Sc6Ru5Al (space group Immm)
functional: r²SCAN
mean Bader charge (Sc): 1.47 e
mean Bader charge (Ru): -1.65 e
mean Bader charge (Al): -0.58 e

Y₂Pt₅Cu₅ (space group #47)
functional: r²SCAN
mean Bader charge (Y): 1.87 e
mean Bader charge (Pt): -0.83 e
mean Bader charge (Cu): 0.08 e